DFT results

When KLi2AsSe4 (space group I-42m) is calculated with DD-r2SCANH with spin-orbit coupling, the excess of the least direct gap over the band gap by DD-r2SCANH is 0.00 eV.

When orthorhombic arsenic pentoxide is calculated with DD-r2SCANH with spin-orbit coupling, the excess of the least direct gap over the band gap by DD-r2SCANH is 0.00 eV.

When BeCd₄Se₅ (space group I-4) is calculated with DD-r2SCANH with spin-orbit coupling, the excess of the least direct gap over the band gap by DD-r2SCANH is 0.00 eV.

When BiCaClO₂ (space group P2₁/m) is calculated with DD-r2SCANH with spin-orbit coupling, the excess of the least direct gap over the band gap by DD-r2SCANH is 0.43 eV.

We ran DD-r2SCANH with spin-orbit coupling on B₆Ba₃Ge₂O₁₆ (space group P-1) and found that its excess of the least direct gap over the band gap by DD-r2SCANH is 0.10 eV.

We ran DD-r2SCANH with spin-orbit coupling on Sr2ScNbO6 (space group P21/c) and found that its excess of the least direct gap over the band gap by DD-r2SCANH is 0.03 eV.

When Se₂TeY₂ (space group Pnma) is calculated with DD-r2SCANH with spin-orbit coupling, the excess of the least direct gap over the band gap by DD-r2SCANH is 0.00 eV.

We ran DD-r2SCANH with spin-orbit coupling on Ba₂CaO₆U (space group P2₁/c) and found that its excess of the least direct gap over the band gap by DD-r2SCANH is 0.00 eV.

We ran DD-r2SCANH with spin-orbit coupling on ilmenite-type zinc metatitanate (space group R-3) and found that its excess of the least direct gap over the band gap by DD-r2SCANH is 0.02 eV.

We ran DD-r2SCANH with spin-orbit coupling on CaN₂Zn₂ (space group P-3m1) and found that its excess of the least direct gap over the band gap by DD-r2SCANH is 0.00 eV.

When monoclinic As2Se3 (space group P21/c) is calculated with DD-r2SCANH with spin-orbit coupling, the excess of the least direct gap over the band gap by DD-r2SCANH is 0.25 eV.

When CuNaS₂ (space group Pnnm) is calculated with DD-r2SCANH with spin-orbit coupling, the excess of the least direct gap over the band gap by DD-r2SCANH is 0.47 eV.

We ran DD-r2SCANH with spin-orbit coupling on BaGeO3 (space group P212121) and found that its excess of the least direct gap over the band gap by DD-r2SCANH is 0.05 eV.

When Ba2SiTe4 (space group P21/m) is calculated with DD-r2SCANH with spin-orbit coupling, the excess of the least direct gap over the band gap by DD-r2SCANH is 0.04 eV.

We ran DD-r2SCANH on BaTm2Te4 (space group Pnma) (remark: 4f levels left out) and found that its excess of the least direct gap over the band gap by DD-r2SCANH is 0.00 eV.

We ran DD-r2SCANH with spin-orbit coupling on MgCdSi2P4 (space group I-4) and found that its excess of the least direct gap over the band gap by DD-r2SCANH is 0.00 eV.